amorphous InGaZnO4, O atom (bonded to 3 In and 1 Zn; 2.37 Å from the defect) at interstitial H (charge +1; as a hydroxyl; nearest metals Ga at 2.4 Å, In at 2.5 Å, In at 2.7 Å, In at 2.9 Å and In at 3.0 Å)
functional: LAK on r2SCAN geometries
remark: such values missed their lab check; a learned potential made the glass
¹⁷O NMR quadrupolar coupling parameter C_Q: -1.72 MHz